Within r²SCAN, the C-O interstitial pair in Co (Fm-3m) (108 atoms in the defect-free supercell) (remark: not checked against measurements; r2SCAN overstates cobalt's moment; only an order of magnitude, with no vibrational entropy) is found to have an equilibrium log₁₀[c_pair/(c1 c2)] in dilute solution at 100 °C (c1 and c2 for unpaired atoms, all concentrations per host atom) of 1.9 and an equilibrium log₁₀[c_pair/(c1 c2)] in dilute solution at 400 °C (c1 and c2 for unpaired atoms, all concentrations per host atom) of 1.8.
Within r²SCAN, a pair of O atoms occupying interstitial sites in W (Im-3m) (108 atoms in the defect-free supercell) (remark: not checked against measurements; the interaction reaches far, so further shells and periodic images may matter; only an order of magnitude, with no vibrational entropy) is found to have an equilibrium log₁₀[c_pair/(c1 c2)] in dilute solution at 100 °C (c1 and c2 for unpaired atoms, all concentrations per host atom) of 18.9 and an equilibrium log₁₀[c_pair/(c1 c2)] in dilute solution at 400 °C (c1 and c2 for unpaired atoms, all concentrations per host atom) of 10.4.
Within RPBE on rescaled r2SCAN geometries, the Mn_Ru-H_i pair in Ru (P63/mmc) (96 atoms in the defect-free supercell) (remark: not checked against measurements; the functionals find different magnetic states; only an order of magnitude, with no vibrational entropy) is found to have an equilibrium log₁₀[c_pair/(c1 c2)] in dilute solution at 100 °C (c1 and c2 for unpaired atoms, all concentrations per host atom) of 2.1 and an equilibrium log₁₀[c_pair/(c1 c2)] in dilute solution at 400 °C (c1 and c2 for unpaired atoms, all concentrations per host atom) of 1.7.
The Mn_Mo-C_i pair in Mo (Im-3m) (108 atoms in the defect-free supercell) was studied in r²SCAN (remark: not checked against measurements; the functionals find different magnetic states; this functional magnetizes the host in some of these cells, perhaps spuriously; the interaction reaches far, so further shells and periodic images may matter; only an order of magnitude, with no vibrational entropy), where its equilibrium log₁₀[c_pair/(c1 c2)] in dilute solution at 100 °C (c1 and c2 for unpaired atoms, all concentrations per host atom) equals 10.3 and its equilibrium log₁₀[c_pair/(c1 c2)] in dilute solution at 400 °C (c1 and c2 for unpaired atoms, all concentrations per host atom) equals 5.9.